Al (Fm-3m), random distribution of Br on the Al sublattice, N_defects/N_sites = 5.8/100 / PBEsol (remark: the lattice partly rebuilt itself on relaxing; a cell changed shape, which a film might not allow) / RMS atomic displacement from lattice sites: 0.46 Å / ε_max, largest principal strain against the volume-matched perfect crystal, in any cell, ±2 pp: 8.8 %
Cu (Fm-3m), randomly placed Pd atoms on Cu sites, 25.0 per 100 lattice sites / PBEsol / RMS atomic displacement from lattice sites: 0.08 Å / ε_max, largest principal strain against the volume-matched perfect crystal, in any cell, ±2 pp: 0.3 %
Co2Si (Pnma), random distribution of Si on the Co sublattice, 5% of Co sites or 3.1 defects per 100 total sites, initial magnetic moments parallel / PBEsol / RMS atomic displacement from lattice sites: 0.11 Å / ε_max, largest principal strain against the volume-matched perfect crystal, in any cell, ±2 pp: 1.0 %
Rh (Fm-3m), randomly placed Br atoms on Rh sites, 5.8 per 100 lattice sites / PBEsol / RMS atomic displacement from lattice sites: 0.08 Å / ε_max, largest principal strain against the volume-matched perfect crystal, in any cell, ±2 pp: 0.1 %
CoSi2 (Fm-3m), random distribution of Sn on the Si sublattice, defect-to-lattice-site ratio 2.9:100, corresponding to 4% of the silicon positions / PBEsol / RMS atomic displacement from lattice sites: 0.06 Å / ε_max, largest principal strain against the volume-matched perfect crystal, in any cell, ±2 pp: 0.4 %
NiAl (Pm-3m), random distribution of W on the Al sublattice, defect-to-lattice-site ratio 11.8:100, corresponding to 24% of the aluminum positions / PBEsol / RMS atomic displacement from lattice sites: 0.14 Å / ε_max, largest principal strain against the volume-matched perfect crystal, in any cell, ±2 pp: 1.8 %
Mo (Im-3m), random distribution of S on the Mo sublattice, N_defects/N_sites = 12.0/100 / PBEsol / RMS atomic displacement from lattice sites: 0.17 Å / ε_max, largest principal strain against the volume-matched perfect crystal, in any cell, ±2 pp: 1.1 %
Ru (P63/mmc), randomly placed Ag atoms on Ru sites, 6.2 per 100 lattice sites / PBEsol / RMS atomic displacement from lattice sites: 0.05 Å / ε_max, largest principal strain against the volume-matched perfect crystal, in any cell, ±2 pp: 0.4 %